Simulation summary

atomic oxygen adsorbed on ruthenium (10-15) / r²SCAN+rVV10//rev-vdW-DF2 (remark: the same calculation in rev-vdW-DF2 missed its lab check) / formation energy relative to H2O(g) and H2(g): -0.83 eV
interstitial hydrogen in amorphous indium gallium oxide (In:Ga = 3:1), mean over sites, Fermi level at the conduction band minimum, against ½H2 / r2SCAN (remark: a learned potential made the glass; not checked against measurements) / defect formation energy, q = +1: -1.08 eV
F interstitial in amorphous In-Ga-Zn-O (In:Ga:Zn = 5:1:6), at a site where it rests at charge -1 as a fluoride ion, with F bonded to Zn at 2.20 Å, In at 2.21 Å, In at 2.26 Å, Fermi level at the conduction band minimum, against ½F2 / r2SCAN (remark: a learned potential made the glass; not checked against measurements; one site in one model; includes a lasting rearrangement of the glass) / defect formation energy, q = -1: -2.86 eV
CCCHCHCHCC(ads) on Mo(110) / r²SCAN+rVV10//rev-vdW-DF2 (remark: the same calculation in rev-vdW-DF2 missed its lab check) / formation energy relative to CH4(g) and H2(g): 6.62 eV
(N2)_i in amorphous In–Ga–Zn–O (In:Ga:Zn = 3:2:1), at a site beside a void where it rests at charge 0 as an N2 molecule, with N bonded to no metal, and N bonded to no metal, Fermi level at the conduction band minimum, against N2 gas / HSE06 (relaxed in HSE06) (remark: a learned potential made the glass; not checked against measurements; without dispersion; one site in one model) / defect formation energy, q = 0: 1.41 eV
N_O defect in a-In-Ga-O (In/Ga = 1/1), at an O site originally bonded to Ga at 1.83 Å, In at 2.11 Å, In at 2.16 Å, Fermi level at the conduction band minimum, against ½N2 and ½O2 / r2SCAN (remark: a learned potential made the glass; not checked against measurements, and a related check on crystals missed; a single hole may be bound too weakly; one site in one model) / defect formation energy, q = 0: 4.54 eV
CH2CN* on Al-terminated RuAl(100) / RPBE//rev-vdW-DF2 (remark: the same calculation in rev-vdW-DF2 missed its lab check) / formation energy E_f with respect to gaseous CH4, NH3 and H2: 3.08 eV
H_i near the a-HfO2/a-InGa3Zn2O8 interface, 0.9 Å into the amorphous InGa3Zn2O8 from interface 1, bonded to 1 O at charge +1, bonded to 1 O at charge -1, Fermi level at the VBM of amorphous InGa3Zn2O8, against H2 molecules / HISS (remark: one site in one model; includes a wider rearrangement of the stack; the H stays a proton, with its electrons on the stack's own atoms; not checked against measurements) / formation energy (q = 0): 1.66 eV / formation energy (q = -1): 5.12 eV
W((CH3)3CN) adsorbed on Si-terminated tetragonal WSi2(112) / rev-vdW-DF2 (remark: this method missed its lab check) / formation energy (reference phases: W(s), CH4(g), NH3(g), H2(g)): 2.31 eV
OC(O)C(O)CC(O)O adsorbed on Cu(111) / optB88-vdW//rev-vdW-DF2 (remark: the same calculation in rev-vdW-DF2 missed its lab check) / formation energy E_f with respect to gaseous H2O, CH4 and H2: 8.49 eV
Sc(CH3C(CH2)CH3)Cp2 adsorbed on Al/Sc-terminated Al3Sc(111) / optB88-vdW//rev-vdW-DF2 (remark: the same calculation in rev-vdW-DF2 missed its lab check; some starts fell apart, so it may be short-lived) / E_f [reference phases: Sc(s), CH4(g), H2(g)]: 11.00 eV
NiCl on the Ni/Si-terminated NiSi(010) surface (b < a < c setting) / rev-vdW-DF2 (remark: this method missed its lab check) / E_f [reference phases: Ni(s), HCl(g), H2(g)]: -1.60 eV
CH3N(C)CH2CH2N adsorbed on the Al/Ni-terminated NiAl(110) surface / rev-vdW-DF2 (remark: this method missed its lab check) / formation energy E_f with respect to gaseous CH4, NH3 and H2: 4.45 eV
interstitially incorporated O2 molecule in amorphous-phase InGaZnO4, mean over sites beside voids, Fermi level at the conduction band minimum, against O2 gas / DD-PBE0 (remark: a learned potential made the glass; not checked against measurements, and a related check on crystals missed; without dispersion) / defect formation energy, q = 0: 1.01 eV / defect formation energy, q = -1: -0.22 eV / defect formation energy, q = -2: -1.03 eV
SiN(CH3)2* on Si-terminated TaSi2(10-12) / RPBE//rev-vdW-DF2 (remark: the same calculation in rev-vdW-DF2 missed its lab check) / formation energy with CH4(g), NH3(g), SiH4(g) and H2(g) as reference species: 1.63 eV
SiHCl2 adsorbed on RhSi(011) (MnP type, b < a < c setting) with Si termination / optB88-vdW//rev-vdW-DF2 (remark: the same calculation in rev-vdW-DF2 missed its lab check; some starts fell apart, so it may be short-lived) / formation energy E_f with respect to gaseous HCl, SiH4 and H2: -3.02 eV